MgSc2N (10-10) surface [P63/mmc], t_film = 5.5 Å; HSE (remark: doubtful: it includes the strain energy of another functional's geometry); surface energy: 1.30 J/m²
K2NaI3 [Immm], (100) surface, 9.5 Å film; PET-OMat-S (machine-learned potential); surface energy: 0.16 J/m²
GdFe2B2 (100) surface [I4/mmm], t_film = 3.6 Å; GGA-PBEsol; surface energy: 2.44 J/m²
Heusler TiCo2Sn [Fm-3m], (110) surface, 8.5 Å film; GGA-PBEsol; surface energy: 1.81 J/m²
VGeSb (100) surface [P4/nmm], t_film = 5.4 Å; HSEsol (remark: doubtful: it includes the strain energy of another functional's geometry); surface energy: 1.38 J/m²
KYO2 (11-20) surface [P63/mmc], t_film = 6.9 Å; r2SCAN+D3(BJ); surface energy: 1.31 J/m²
Ti4Ir3 (001) surface [P-1], t_film = 11.7 Å; HSE (remark: doubtful: it includes the strain energy of another functional's geometry); surface energy: 2.12 J/m²
LaSe2 [Immm], (100) surface, 6.4 Å film; PET-MAD-S 1.6 (machine-learned potential); surface energy: 0.83 J/m²
SrSn2Te3 (010) surface [C2/m], t_film = 20.5 Å; WC (remark: doubtful: it includes the strain energy of another functional's geometry); surface energy: 0.49 J/m²
Ta5VMo4 (110) surface [P4/mmm], t_film = 4.5 Å; r²SCAN; surface energy: 2.84 J/m²
CoPd2Ni5 (001) surface [Immm], t_film = 22.5 Å; EAM (force field); surface energy: 2.24 J/m²
TaMoN (101) surface [P4/nmm], t_film = 5.7 Å; optB88-vdW (remark: doubtful: it includes the strain energy of another functional's geometry); surface energy: 3.53 J/m²